First-principles data

We ran GGA-PBEsol on Ba2 O3 S3 Sn2 [Fmmm, orthorhombic] (remark: doubtful: the cell and its end members may not have kept one structure) and found that its excess enthalpy over a mechanical mixture of Pm-3m BaSnO3 and Pm-3m BaSnS3 is 130.7 meV per atom. When BaSnSO2 [P4/mmm] is calculated with GGA-PBEsol (remark: doubtful: the cell and its end members may not have kept one structure), the excess enthalpy over a mechanical mixture of Pm-3m BaSnO3 and Pm-3m BaSnS3 is 180.9 meV per atom.